DFT results

ordered BaTa0.5Nb0.5O3 (P4/mmm); PBEsol+DMFT; maximum dynamically screened moment of a d shell in the paramagnetic state: 0.368 μB; max. d-shell μ_inst: 1.571 μB; quasiparticle mass enhancement: 1.281
Cr2OTeCl2 (Pmmn), at 1 GPa; PBEsol+DMFT; maximum dynamically screened moment of a d shell in the paramagnetic state: 4.019 μB; max. d-shell μ_inst: 4.119 μB
manganese silicon telluride (P-31c), at 6 GPa; PBEsol+DMFT (remark: not the ground state); maximum dynamically screened moment of a d shell in the paramagnetic state: 3.260 μB; max. d-shell μ_inst: 3.462 μB
MnCo5Tl6 (Cmmm); PBEsol+DMFT; maximum dynamically screened moment of a d shell in the paramagnetic state: 3.395 μB; max. d-shell μ_inst: 3.550 μB